hydroxylated α-cristobalite SiO₂(101) (single silanols, 4.9 OH/nm²), Si atom (in C5H15N2Si; bonded to 2 N and C, and to O of the surface) of the adsorbed product of the step O-H* + SiMe2(NMe2)2 → O-SiMe(NMe2)2* + CH4, θ = 0.61 nm⁻² by PBEsol ΔSCF on r²SCAN+rVV10 geometries (remark: its lab check passed, but had no case like this; the product may have lower forms) => core-level Si 2p3/2 binding energy (from the vacuum level of the adsorbate-free surface, calibrated to one measured line) 106.89 eV, core-level Si 2p3/2 binding-energy shift (relative to the substrate's own line) -1.51 eV
pristine (010) facet of Pnma NiSi (smallest lattice constant b), surface Si atom (bonded to 4 Ni and Si, and to Cl of the adsorbate; 0.1 Å above the adsorbate-free surface's top heavy atom) beside reacted SiHCl3 (split into Cl2HSi (on Ni and Si) and Cl (on Si)), θ = 0.89 nm⁻² by PBEsol ΔSCF on r²SCAN+rVV10 geometries (remark: its lab check passed, but had no case like this; the thin slab distorts; the surface is metastable, as it has a lower form; other products may be lower) => core-level Si 2p3/2 binding energy (from the Fermi level, calibrated to one measured line) 100.03 eV, core-level Si 2p3/2 binding-energy shift (relative to the substrate's own line) 0.27 eV
hydrogen-passivated Si(100)-2×1 surface with a single H on every dimer atom, Si atom (in C5H13O2Si; bonded to 2 O and C, and to Si of the surface) of the adsorbed product of the step Si-H* + Si(nPr)(OMe)3 → Si-Si(nPr)(OMe)2* + MeOH, θ = 0.85 nm⁻² by r²SCAN ΔSCF on r²SCAN+rVV10 geometries (remark: its lab check passed, but had no case like this; the product may have lower forms) => core-level Si 2p3/2 binding energy (from the vacuum level of the adsorbate-free surface, calibrated to one measured line) 105.51 eV, core-level Si 2p3/2 binding-energy shift (relative to the substrate's own line) 1.66 eV, initial-state part of the Si 2p3/2 shift (relative to the substrate's own line) 0.39 eV, final-state (screening) part of the Si 2p3/2 shift (relative to the substrate's own line) 1.27 eV
NH₂/NH-terminated β-Si₃N₄(0001) with 6.0 NH₂ nm⁻² and 6.0 NH nm⁻², Si atom (in Cl2Si; bonded to 2 Cl, and to N of the surface) of the adsorbed product of the step N-SiCl3* + H → N-SiCl2* + HCl (earlier: SiCl4 binds at N-H and loses Cl as HCl), θ = 0.67 nm⁻² by HSE06 ΔSCF on r²SCAN+rVV10 geometries (remark: its lab check passed, but had no case like this; the product may have lower forms; less sure, as electrons probably drifted into a level that the hole pulls down) => core-level Si 2p3/2 binding energy (from the vacuum level of the adsorbate-free surface, calibrated to one measured line) 106.53 eV, core-level Si 2p3/2 binding-energy shift (relative to the substrate's own line) 1.86 eV
CoSi₂(111) without adsorbates, its outer trilayer consisting of one Co plane between two Si planes, surface Si atom (bonded to 3 Co and 3 Si, and to Cl of the adsorbate; level with the adsorbate-free surface's top heavy atom) beside reacted SiH2Cl2 (split into ClH2Si (on Co and Si) and Cl (on Co and Si)), θ = 0.91 nm⁻² by RPBE ΔSCF on r²SCAN+rVV10 geometries (remark: its lab check passed, but had no case like this; other products may be lower) => core-level Si 2p3/2 binding energy (from the Fermi level, calibrated to one measured line) 99.69 eV, core-level Si 2p3/2 binding-energy shift (relative to the substrate's own line) 0.19 eV
bare monoclinic HfO2(-111), Si atom (in C4H12NSi; bonded to N and 2 C, and to O of the surface) of reacted SiMe2(NMe2)2 (split into C4H12NSi (on Hf and O) and C2H6N (on Hf)), coverage 0.76 per nm² by HSE06 ΔSCF on r²SCAN+rVV10 geometries (remark: its lab check passed, but had no case like this; other products may be lower) => core-level Si 2p3/2 binding energy (from the vacuum level of the adsorbate-free surface, calibrated to one measured line) 106.83 eV
pristine (001) facet of C54-type TiSi₂, surface Si atom (bonded to 2 Si and 4 Ti, and to Pt of the adsorbate; level with the adsorbate-free surface's top heavy atom; one of 2 alike) beside reacted Pt(MeCp)Me3 (split into C3H9Pt (on Si and Ti) and C6H7 (on Ti)), θ = 0.64 nm⁻² by PBEsol ΔSCF on r²SCAN+rVV10 geometries (remark: its lab check passed, but had no case like this; the thin slab distorts; the surface is metastable, as it has a lower form; other products may be lower) => core-level Si 2p3/2 binding energy (from the Fermi level, calibrated to one measured line) 99.47 eV, core-level Si 2p3/2 binding-energy shift (relative to the substrate's own line) 0.31 eV
pristine am-InGaZnO₄ surface, Si atom (in H8NSi3; bonded to 3 H and N; Si-N 1.80 Å) of reacted trisilylamine (split into H8NSi3 (on O and Zn) and H (on Ga)), θ = 0.86 nm⁻² by PBEsol ΔSCF on r²SCAN+rVV10 geometries (remark: its lab check passed, but had no case like this; one small patch, and a learned potential made the glass; other products may be lower) => core-level Si 2p3/2 binding energy (from the vacuum level of the adsorbate-free surface, calibrated to one measured line) 107.21 eV